DFT results

Q: What does LAK + Landauer transport give for the Σ3 (110) twist grain boundary in rock-salt HfN (remark: the same calculation in r2SCAN missed its lab check on pure metals' clean boundaries)?
A: The areal resistance is 2.44 fΩ m², the average reflection probability R is 73.7 % and the G/A (Landauer) is 0.3019 ×10¹⁵ S/m².

Q: What does PBEsol + Landauer transport give for the bcc Mo(001) / Cu-terminated θ-CuAl2(001) junction (bottom-to-top order, 4:1 surface-cell match, maximum strain 2.5%, 45° twist between close-packed rows of successive crystals) (remark: the same calculation in r2SCAN missed its lab check on sharp joins of pure metals; an idealized interface; a layer is distorted or partly rebuilt; a lower structure may exist)?
A: The areal resistance is 3.74 fΩ m², the average reflection probability R for electrons incident from the lower Mo side is 83.6 %, the average electron reflection probability on incidence from the upper CuAl2 is 80.0 % and the G/A (Landauer) is 0.2190 ×10¹⁵ S/m².

Task: estimate the r2SCAN + Landauer transport result for the Σ57 (445)[1-10] symmetric tilt grain boundary in bcc W (remark: this method missed its lab check; may not be converged).
Answer: areal resistance 1.40 fΩ m², average reflection probability R 54.2 % and G/A (Landauer) 0.3863 ×10¹⁵ S/m²

Q: What does r2SCAN + Landauer transport give for the Σ3 (55-1)/(117)[1-10] asymmetric tilt grain boundary in CsCl-type IrAl (remark: this method missed its lab check on pure metals' clean boundaries; a lower structure may exist; may not be converged)?
A: The areal resistance is 9.31 fΩ m², the mean electron reflection probability for incidence from the (55-1) grain is 74.0 %, the mean electron reflection probability for incidence from the (117) grain is 75.1 % and the G/A (Landauer) is 0.08010 ×10¹⁵ S/m².

Task: estimate the r2SCAN + Landauer transport result for the (32-54) twin boundary in WC-type TaN (remark: this method missed its lab check on pure metals' clean boundaries; sensitive to the cell, as the crystal has few channels).
Answer: areal resistance 35.8 fΩ m², average reflection probability R 52.6 % and G/A (Landauer) 0.01470 ×10¹⁵ S/m²

Q: What does PBEsol + Landauer transport give for the hcp Ru(0001) / 7 atomic planes of N-terminated rock-salt TaN(111) / hcp Ru(0001) junction (listed from the bottom up, matched at 4:3:4 surface cells, strained by up to 0.3%, each crystal's close-packed rows turned from the last one's by 30° then 30°) (remark: the same calculation in r2SCAN missed its lab check on sharp joins of pure metals; an idealized interface; a form of nearly equal energy has another resistance; a layer is distorted or partly rebuilt; this functional has a lower form)?
A: The areal resistance is 36.7 fΩ m², the average reflection probability R is 98.4 % and the G/A (Landauer) is 0.02684 ×10¹⁵ S/m².

Task: estimate the PBEsol + Landauer transport result for the vanadium–iridium interface formed by joining the bcc V(110) and fcc Ir(111) surfaces (layers bottom-up, 15:14 surface cells, max. strain 1.8%, close-packed directions parallel) (remark: the same calculation in r2SCAN missed its lab check; an idealized interface; its magnetic state is unsure).
Answer: areal resistance 0.692 fΩ m², average reflection probability R for electrons incident from the lower V side 60.9 %, ⟨R⟩ for electrons impinging from the top Ir lead 55.1 % and G/A (Landauer) 0.8387 ×10¹⁵ S/m²

Task: estimate the PBEsol+SOC + Landauer transport result for the (10-16)[1-210] symmetric tilt grain boundary of hcp Hf (remark: the same calculation in r2SCAN missed its lab check).
Answer: areal resistance 3.28 fΩ m², average reflection probability R 65.5 % and G/A (Landauer) 0.1995 ×10¹⁵ S/m²

Q: What does PBEsol + Landauer transport give for the bcc W(110) / about 5 Å of melt-quenched TiN / bcc W(110) junction (the lowest in energy of 3 small samples, listed from the bottom up, close-packed rows parallel) (remark: the same calculation in r2SCAN missed its lab check on sharp joins of pure metals; a learned potential made the glass; the film has reacted with the leads)?
A: The areal resistance is 3.18 fΩ m², the average reflection probability R is 73.9 % and the G/A (Landauer) is 0.2322 ×10¹⁵ S/m².

Task: estimate the PBEsol+SOC + Landauer transport result for the Σ83 (119)[1-10] symmetric tilt grain boundary in rock-salt TaC (remark: the same calculation in r2SCAN missed its lab check on pure metals' clean boundaries).
Answer: areal resistance 1.76 fΩ m², average reflection probability R 63.1 % and G/A (Landauer) 0.3577 ×10¹⁵ S/m²

Task: estimate the r2SCAN + Landauer transport result for the fcc Cu(111) / 7 atomic planes of N-terminated rock-salt TaN(111) / fcc Cu(111) junction (listed from the bottom up, matched at 13:9:13 surface cells, strained by up to 1.5%, each crystal's close-packed rows turned from the last one's by 14° then 14°, the two leads aligned) (remark: this method missed its lab check on sharp joins of pure metals; an idealized interface; a form of nearly equal energy has another resistance; sensitive to the Fermi level; a layer is distorted or partly rebuilt).
Answer: areal resistance 22.6 fΩ m², average reflection probability R 96.2 % and G/A (Landauer) 0.04250 ×10¹⁵ S/m²

Q: What does LAK + Landauer transport give for the Ti-terminated C49 TiSi2(010) / 7 atomic planes of Ta-terminated rock-salt TaN(111) / Ti-terminated C49 TiSi2(010) junction (lowest layer named first, shared in-plane supercell holding 8:12:8 surface cells, peak strain 2.9%, angle between close-packed rows across the lower interface 11°, across the upper 11°) (remark: the same calculation in r2SCAN missed its lab check on sharp joins of pure metals; an idealized interface; may not be converged)?
A: The areal resistance is 14.8 fΩ m², the average reflection probability R is 76.6 % and the G/A (Landauer) is 0.05186 ×10¹⁵ S/m².